Simulation summary

formula & space group & theory & result \\
\hline
Au$_{2}$WS$_{4}$ & P$\bar{4}$2m & PBE+D3(BJ) & lowest zone-center optical phonon frequency (negative if imaginary) 36.11 cm⁻¹ \\
ordered InAs$_{0.6}$Sb$_{0.4}$ & Imm2 & SevenNet-0 (machine-learned potential) & heat of formation -0.18 eV per atom \\